DFT results

- Al₇Ni₂Co₃Pt₂ (P2/m), under +1.5% shear between [010] and [100]: PBEsol+SOC density of states within about 0.4 eV of the Fermi level 0.518 states/eV per atom, largest spin moment on one atom 0.533 μB, largest orbital moment on one atom, in size 0.022 μB
- TiHf₃C₂Te₂ (P-3m1): r2SCAN density of states within about 0.4 eV of the Fermi level 0.254 states/eV per atom
- Bi₂Cu₂YTe₂O₄ (I4/mmm): HSE06+D3(BJ) density of states within about 0.4 eV of the Fermi level 0.116 states/eV per atom
- Al₃Ga₂O₈ (C2/m), ε_[100] = -1%, uniaxial: PBEsol density of states within about 0.4 eV of the Fermi level 0.379 states/eV per atom, energy relative to the unstrained cell 0.619 meV/atom, uniaxial stress, positive in tension -1.885 GPa
- Ni₈Fe₂Mn (C2/m), ε_[100] = +3.6%, uniaxial: TM density of states within about 0.4 eV of the Fermi level 0.928 states/eV per atom, spin polarisation near the Fermi level -47.07 %, largest spin moment on one atom 3.292 μB
- Sn₂TiWSe₈ (C2/m): PBEsol (remark: doubtful: the average over energy may be far from the value at the Fermi level itself, and can even change the other way) density of states within about 0.4 eV of the Fermi level 0.467 states/eV per atom
- W₃NbS₇Se (P3m1), +0.75% equibiaxial strain in (0001): optB88-vdW density of states within about 0.4 eV of the Fermi level 0.209 states/eV per atom
- Cd₆PbS₃Se₄ (R3m): vdW-DF (remark: doubtful) density of states within about 0.4 eV of the Fermi level 0.177 states/eV per atom
- MoW₂SiC₄ (P3m1), P3m1 ordering, 20% unlike pairs: r2SCAN density of states within about 0.4 eV of the Fermi level 0.487 states/eV per atom
- Sn₉Si₂C (P3m1): HSE06 density of states within about 0.4 eV of the Fermi level 0.139 states/eV per atom
- Cu₅PtNi₅W (Cm), at 2.5 gigapascals: r2SCAN density of states within about 0.4 eV of the Fermi level 0.570 states/eV per atom
- ThRhAs (P-43m): r2SCAN density of states within about 0.4 eV of the Fermi level 0.838 states/eV per atom, energy relative to the F-43m order 651.0 meV/atom
- TiNi3Ge2 (P63/mmc), -0.8% uniaxial strain along [0001]: PBEsol density of states within about 0.4 eV of the Fermi level 0.698 states/eV per atom, energy relative to the unstrained cell 0.614 meV/atom, uniaxial stress, positive in tension -1.824 GPa
- Al₅Co₂ (P6₃/mmc): r2SCAN density of states within about 0.4 eV of the Fermi level 0.255 states/eV per atom
- Sn₅Au₆ (C2/c), fixed Cu₆Sn₅ cell: SG4 density of states within about 0.4 eV of the Fermi level 0.305 states/eV per atom
- Sc3HfCo4 (Pmmm), spins alternating (100) planes: r2SCAN density of states within about 0.4 eV of the Fermi level 0.441 states/eV per atom, largest spin moment on one atom 1.059 μB